ZrCl4 on the fluorinated α-Al2O3 (0001) face with 5.1 on-top F and 5.1 bridging F per square nanometre, molecular adsorption, coverage 0.73 nm⁻² by ωB97M-V//r2SCAN+rVV10 (remark: not checked against measurements) => binding energy to the surface (negative if bound) -1.16 eV
step in which adsorbed cyclo[CH2CH2CH2CH2CH2CH2CH2CH] gives up H to the Al/Cu-terminated η2-CuAl(001) surface (axes b < c < a), leaving cyclo[CH2CH2CH2CH2CH2CH2CHCH]* by rev-vdW-DF2 => C-H bond length in the transition state (breaking bond) 1.90 angstrom, TS imaginary mode frequency with a frozen slab (absolute value) 250 cm^-1, net Bader charge of the adsorbate at the transition state -0.81 e, ΔZPE‡ (forward) -0.13 eV
wurtzite aluminium nitride (P6_3mc), defect pair of an Y substitutional on Al and a Mg substitutional on Al, charge 0, spin 1/2, about Cs symmetry, nucleus: Mg with 4 N at 1.98 to 2.12 Å, part of the defect, 2.12 Å from the atom with the most spin by r2SCAN on HSE06 geometries (remark: the isotropic part lacks core polarization) => ²⁵Mg Fermi contact term a_iso 3.65 MHz, b(²⁵Mg) = (A∥ − a)/2 -0.43 MHz
the second transition state in the aqueous cleavage of the Si-Si bond of Si(OH)3-SiH2PH2 (a cluster model of phosphorus-doped silicon) by HF, 3 further explicit waters, etchant at 1 mol/L, associative path; at this point: Si-Si breaks by B3LYP-D4/C-PCM => length of the Si–Si bond to the leaving group 3.065 angstrom, absolute value of the imaginary frequency 110 cm^-1
amorphous In-Ga-O with In:Ga = 2:1, O atom (of a hydroxyl; neighbours In at 2.15 Å (which has 5 O), In at 2.20 Å (6 O), In at 2.25 Å (6 O); H at 0.986 Å; 0.99 Å from the defect) at interstitial H (charge +1; as a hydroxyl; nearest metals In at 2.5 Å, In at 2.7 Å, Ga at 2.7 Å, In at 2.7 Å and In at 2.9 Å) by LAK ΔSCF on r2SCAN geometries (remark: a learned potential made the glass; without the cell's charged background, about 0.2 eV higher per unit of positive charge) => ΔBE(O 1s) relative to the O mean in the defect-free film 2.02 eV
(100)-oriented Si0.5Ge0.5 with every surface dimer passivated as Si–OH and Ge–H, on alternate sides of the dimer row, etch step (*Ge)2(*GeH)Si(OH) + HF(g) + HF(g) → (*Ge)2SiF(OH) + *GeH2 + HF(g) (HF breaking the Si-Ge dimer bond, with a second HF as the proton's relay), cleavage of the 2.46 Å bond of the Si initially coordinated by O at 1.66 Å and Ge at 2.39, 2.39 and 2.46 Å, cell area 1.22 nm² by transition-state theory on r2SCAN+rVV10 (remark: this method missed its lab check on barriers; a higher saddle may lie on the way; one random arrangement of the alloy) => log base 10 of the per-second reaction rate constant of the adsorbed species at 25 °C -11.1, log base 10 of the per-second reaction rate constant of the adsorbed species at 250 °C -0.9, log base 10 of the per-second reaction rate constant of the adsorbed species at 600 °C 4.6
the reaction MoBr3* → MoBr2* + Br* on Si-terminated Mo3Si(110) precovered with 17.7 Si per nm², 1.35 nm² cell by r2SCAN+rVV10//rev-vdW-DF2 (remark: the same calculation in rev-vdW-DF2 missed its lab check on clean surfaces' barriers; the surface itself rearranges; the search may have missed a lower arrangement of the layer) => reverse activation barrier from the separately adsorbed products 0.35 eV, ETS(covered) − ETS(clean), both relative to the gas phase 0.00 eV
surface step MoI4* + SiI3* → MoI3* + SiI4* at Si-terminated MoSi2(10-11) in its hexagonal phase by harmonic transition-state theory on rev-vdW-DF2 (remark: this method missed its lab check on barriers; the surface itself rearranges) => log10(k_rev/s⁻¹) at 300 °C, per site at unit coverages 7.5
the reaction Si2H6* → SiH3SiH2* + H* on Ni/Si-terminated NiSi(111) precovered with 1.7 CH2CHCH2 per nm², 1.16 nm² cell by rev-vdW-DF2 (remark: not checked against measurements; an adsorbed state may be short-lived; it may split as it lands) => ΔE_rxn (species adsorbed separately) -1.21 eV
O vacancy near the interface of an amorphous Al2O3 layer on a MoS2 monolayer, distance to interface 1 = 6.2 Å, in a-Al2O3, Al coordination number 3 by HSE06+D3(BJ) (remark: one site in one model) => total spin magnetic moment (q = +2) 0.00 μB, d_min(Al–Al) across the vacancy, q = +2 3.09 angstrom
hafnium orthosilicate (I4_1/amd), defect pair of a N substitutional on O and a N substitutional on O, charge -1, spin 1/2, about C1 symmetry, nucleus: N with 1 Si at 1.70 Å and 2 Hf at 2.14 to 2.24 Å, part of the defect and with the most spin by HSE06 (remark: this charge is never the stable one) => ¹⁴N principal hyperfine coupling constant (smallest in magnitude) -12.1 MHz, intermediate-magnitude principal value of the ¹⁴N hyperfine tensor -13.3 MHz, A(¹⁴N) principal value (largest in magnitude) 91.7 MHz, core-polarization contribution to the ¹⁴N isotropic hyperfine coupling constant -34.7 MHz
hydroxylated monoclinic HfO2(001), with 7.6 bridging OH per nm², surface Hf atom (bonded to 6 O, and to F of the adsorbate; 1.1 Å below the adsorbate-free surface's top heavy atom) beside reacted MoF6 (split into F5MoO (with O from the slab, on Hf) and F (on Hf)), coverage 0.95 per nm² by HSE06 ΔSCF on r2SCAN+rVV10 geometries (remark: its lab check passed, but had no case like this; other products may be lower; less sure for a transition metal in a compound) => Hf 4f7/2 CLS relative to the substrate component 0.02 eV
clean Cu(111) surface, C atom (in C5O5W; bonded to O and W; one of 3 alike) of the adsorbed product of the step W(CO)6 → W(CO)5* + CO*, θ = 1.14 nm⁻² by RPBE ΔSCF on r2SCAN+rVV10 geometries (remark: its lab check passed, but had no case like this; the product may have lower forms) => EB(C 1s) (EF = 0, calibrated to one experimental line) 285.84 eV
cyclo[C(CH2CH3)(O)CHCHCHCH] adsorbed on Ir(100) by rev-vdW-DF2 => minimum adsorbate–surface O–Ir distance 2.10 angstrom, minimum adsorbate–surface C–Ir distance 2.13 angstrom, maximum C–C bond distance in the adsorbate 1.54 angstrom, d(C–O) in the adsorbate 1.46 angstrom
zinc blende cadmium(II) telluride, interstitial Cu by r2SCAN+rVV10 => copper Bader net charge at a total defect charge of +1 0.23 e
clean Si(100) (p(2×2), buckled dimers), one impact of a neutral 50 eV Ar atom, incident at 55° from the normal, on a line that passes 1.52 Å from Si 0.7 Å below the top and 1.34 Å from Si 1.4 Å below the top, slab at 0 K, depths below the host's highest atom, negative above it by r2SCAN molecular dynamics (remark: one trajectory, not a mean) => PE gain (t = 0.8 fs) 0.01 eV, PE gain (t = 5 fs) 0.05 eV, PE gain (t = 9.2 fs) 0.10 eV, PE gain (t = 13.4 fs) 0.12 eV, PE gain (t = 17.6 fs) 0.12 eV, PE gain (t = 21.8 fs) 0.24 eV
pre-reactive complex in the gas-phase reaction of NbCl5 with CH3C(O)OH forming Nb(CH3C(O)O)Cl4 and HCl, singlet spin state by PW6B95-D3(BJ)//ωB97X-D3(BJ) (remark: not checked against measurements) => ΔH(298 K) relative to separated reactants -84.1 kJ mol⁻¹
perovskite PrAlO3, stress-free, space group R-3c, pseudocubic axes a ≤ b ≤ c, single domain at 0 K and fixed strain by LDA (remark: not checked against measurements) => secant permittivity along b between ±1 MV/cm 22.7, induced dielectric polarization P_ind (E ∥ b, 1 MV/cm) 1.92 μC/cm2, stored energy density U under an electric field of 1 MV/cm along b 0.96 J/cm³
niobium metal (Im-3m), interstitial B, most favorable B site, 6-fold coordinated by Nb, μ_B = μ(α-rhombohedral B) by RPBE on rescaled r2SCAN geometries (remark: the same calculation in r2SCAN missed its lab check on heats of solution) => dissolution energy neglecting zero-point vibrations 0.01 eV
Ga3AlP4 (P-43m), Au on Ga's site, an ordered alloy by DD-RSH-CAM => ZPL energy for hole capture by the -2 charge state 1.25 eV, reorganisation energy λ for hole capture by a centre of charge -2 0.18 eV, mean phonon energy of the q → q + 1 hole-capture transition with q = -2 31 meV, Huang–Rhys factor (lower bound) for hole capture in the -2 charge state 5.9, classical hole capture barrier from the configuration coordinate diagram (initial charge -2) 1.54 eV, emission peak energy for radiative hole capture in charge state -2 1.06 eV
gaseous 4-CF3C6H4NH2, name: 4-(trifluoromethyl)aniline by G0W0@ωB97X-D3(BJ)//ωB97X-D3(BJ) => binding energy of occupied level 1 counted down from the HOMO, degenerate levels counted once 8.4 eV, binding energy of occupied level 2 counted down from the HOMO, degenerate levels counted once 9.6 eV, binding energy of occupied level 3 counted down from the HOMO, degenerate levels counted once 11.6 eV, binding energy of occupied level 4 counted down from the HOMO, degenerate levels counted once 12.6 eV, binding energy of occupied level 5 counted down from the HOMO, degenerate levels counted once 13.0 eV, binding energy of occupied level 6 counted down from the HOMO, degenerate levels counted once 13.7 eV
amorphous mixed oxide of indium, gallium and zinc in the atomic proportions 1:3:6, O atom (bonded to 1 In and 2 Zn at 1.84 to 2.13 Å), quenched structure 8, no defects by r²SCAN (remark: such values missed their lab check; a learned potential made the glass) => nuclear quadrupole coupling constant C_Q of ¹⁷O 5.72 MHz, EFG asymmetry parameter η 0.12
gaseous WFCl2, name: dichlorofluorotungsten by binary-encounter-Bethe (BEB) theory on G0W0 levels//ωB97X-D3(BJ) (remark: not checked against measurements) => electron-impact ionization rate constant (Maxwellian EEDF, Te = 2 eV) 3.8e-16 m³/s, electron-impact ionization rate constant (Maxwellian EEDF, Te = 3 eV) 2.9e-15 m³/s, electron-impact ionization rate constant (Maxwellian EEDF, Te = 5 eV) 1.8e-14 m³/s, electron-impact ionization rate constant (Maxwellian EEDF, Te = 10 eV) 9.3e-14 m³/s
Nb4N3 (I4/mmm), migration of the Cl interstitial, Cl kicks out N and occupies its site en route, direction of slowest transport, parallel to the (001) plane by RPBE + harmonic transition-state theory on rescaled r2SCAN geometries and vibrations (remark: not checked against measurements; the small cell strains the saddle, raising its energy; a lower path may have been missed; most of the impurity would be trapped at vacancies, so a measured diffusivity would be lower) => log₁₀[D(100 °C)/(m² s⁻¹)] -55.5, log₁₀[D(400 °C)/(m² s⁻¹)] -33.4, log₁₀[D(800 °C)/(m² s⁻¹)] -23.1, diffusion activation energy Q (from the slope of the Arrhenius plot at 400 °C) 3.68 eV, log10 of the diffusion pre-exponential factor D0 (m²/s) at 400 °C -5.8